First-principles data

Sn vacancy in free-standing puckered monolayer SnS
functional: dielectric-dependent range-separated hybrid r2SCAN
remark: one charge is never the lowest in HSE06 (negative U); such values missed their lab check
(2−/−) thermodynamic transition level above the valence band edge: 1.38 eV
(2−/−) thermodynamic transition level below the conduction band edge: 1.70 eV
(-1/-2) charge transition level relative to the vacuum level: -4.29 eV

β-Ga2O3 (C2/m), interstitial H next to interstitial H, in its lowest form at each charge
functional: DFT (r2SCAN)
remark: the pair may not be bound; not checked against measurements
(0/2+) thermodynamic transition level above the valence band edge: 2.93 eV
d(E<sub>T</sub> − E<sub>V</sub>)/dp, +2/0 level: 4 meV/GPa
d[E<sub>C</sub> − ε(+2/0)]/dP: 41 meV/GPa

monoclinic HfO<sub>2</sub>, Cu at the Hf position, net spin moment: 2 μB for charge -1, 1 μB for charge -2, metastable defect configuration for charge -2
functional: DD-r2SCAN
remark: the spin is unsure
(2−/−) thermodynamic transition level above the valence band edge: 2.15 eV
(2−/−) thermodynamic transition level below the conduction band edge: 4.43 eV

rutile GeO<sub>2</sub>, Zn at the Ge position, lowest-energy structure taken separately for each charge
functional: HSEsol
remark: not checked against measurements
(−/0) thermodynamic transition level above the valence band edge: 0.24 eV
d(E<sub>T</sub> − E<sub>V</sub>)/dp, 0/-1 level: -16 meV/GPa
d[E<sub>C</sub> − ε(0/-1)]/dP: 67 meV/GPa

CuAu-ordered GaAlAs2 (P-4m2), Sn on As's site, an ordered alloy
functional: r2SCAN with HSE06 band edges + a polaron self-interaction correction
remark: may be too deep; this method missed its lab check
(−/0) thermodynamic transition level above the valence band edge: 0.58 eV
(−/0) thermodynamic transition level below the conduction band edge: 1.27 eV

c-Si, substitutional F atom
functional: G0W0@r2SCAN + r2SCAN relaxation energies
remark: not converged with the cell's size; not checked against measurements
(0/+) thermodynamic transition level above the valence band edge: 0.61 eV
(−/0) thermodynamic transition level above the valence band edge: 1.14 eV

1T-HfSe<sub>2</sub> (monolayer, free-standing), defect: V_Hf
functional: rev-vdW-DF2
remark: a carrier spreads over the cell; one charge is never the lowest in HSE06 (negative U); such values missed their lab check
(−/0) thermodynamic transition level above the valence band edge: 0.49 eV
(−/0) thermodynamic transition level below the conduction band edge: 0.08 eV
(0/-1) charge transition level relative to the vacuum level: -5.21 eV
(2−/−) thermodynamic transition level above the valence band edge: 0.49 eV
(2−/−) thermodynamic transition level below the conduction band edge: 0.08 eV
(-1/-2) charge transition level relative to the vacuum level: -5.20 eV

B-Ta<sub>2</sub>O<sub>5</sub>, Sb at the Ta position
functional: r2SCAN with HSE06 band edges + a polaron self-interaction correction
remark: the host's gap is unsure
(0/+) thermodynamic transition level above the valence band edge: 0.82 eV
(0/+) thermodynamic transition level below the conduction band edge: 3.92 eV

N-doped amorphous In-Zn-O (one N_O, In:Zn = 1:1), at an O position whose bonds to In were 2.08, 2.09, 2.26 and 2.33 Å long before the defect was created
functional: hybrid DFT (HSE06)
remark: a learned potential made the glass; not checked against measurements, and a related check on crystals missed; one site in one model; includes a lasting rearrangement of the glass
(−/+) thermodynamic transition level above the valence band edge: 1.28 eV

bixbyite In<sub>2</sub>O<sub>3</sub> (Ia-3), pair made of a vacancy on the O sublattice and a vacancy on the O sublattice, lowest-energy structure taken separately for each charge
functional: DFT (r2SCAN)
remark: the pair may not be bound; its two charges lie on unlike sites or axes; not checked against measurements
(2+/4+) thermodynamic transition level above the valence band edge: 0.73 eV
d(E<sub>T</sub> − E<sub>V</sub>)/dp, +4/+2 level: -25 meV/GPa
d[E<sub>C</sub> − ε(+4/+2)]/dP: 59 meV/GPa

hexagonal La2O3 (P-3m1), N on O's site next to a vacancy of O, in its lowest form at each charge
functional: DD-r2SCAN
remark: not checked against measurements
(−/0) thermodynamic transition level above the valence band edge: 4.87 eV
d(E<sub>T</sub> − E<sub>V</sub>)/dp, 0/-1 level: 25 meV/GPa
d[E<sub>C</sub> − ε(0/-1)]/dP: -22 meV/GPa

rhombohedral AlF<sub>3</sub>, N at an interstitial site
functional: r2SCAN with HSE06 band edges
remark: a lower state may be missing; the guest may have taken a host atom's site; an unsure finite-size correction; the host's gap may be too narrow
(3−/−) thermodynamic transition level above the valence band edge: 8.68 eV
(3−/−) thermodynamic transition level below the conduction band edge: 1.83 eV

Si<sub>2</sub>CN<sub>4</sub> (Aea2), P at the N position, site 8b, first coordination shell 1 × C, average site–C distance 1.21 Å
functional: r2SCAN with HSE06 band edges
remark: the host's gap may be too narrow
(+/2+) thermodynamic transition level above the valence band edge: 0.87 eV
(+/2+) thermodynamic transition level below the conduction band edge: 4.91 eV
(0/+) thermodynamic transition level above the valence band edge: 1.20 eV
(0/+) thermodynamic transition level below the conduction band edge: 4.58 eV

α-Si<sub>3</sub>N<sub>4</sub>, H at the N position, Wyckoff 2a site, 3-fold coordinated by Si, mean neighbour distance 1.73 Å
functional: r2SCAN with HSE06 band edges
remark: the host's gap may be too narrow
(0/2+) thermodynamic transition level above the valence band edge: 1.73 eV
(0/2+) thermodynamic transition level below the conduction band edge: 4.40 eV

C_ad on free-standing ML 2H-MoS<sub>2</sub>
functional: r2SCAN+rVV10
remark: the same atoms are lower as another defect; such values missed their lab check
(−/0) thermodynamic transition level above the valence band edge: 2.00 eV
(−/0) thermodynamic transition level below the conduction band edge: -0.23 eV
(0/-1) charge transition level relative to the vacuum level: -4.16 eV

c-BN, Mg at the B position
functional: DD-RSH-CAM
remark: not converged with the cell's size; this method missed its lab check
(0/+) thermodynamic transition level above the valence band edge: 0.48 eV
(0/+) thermodynamic transition level below the conduction band edge: 6.06 eV